Simulation summary

Sc3TlO6 in #206 / r²SCAN / theoretical density 5.72 g/cm3 / energy relative to competing phases 45 meV atom⁻¹ / energy of cohesion 6.16 eV per atom
TiZrBa2S6 in #7 / r²SCAN / static relative permittivity εr screening a point charge 126.8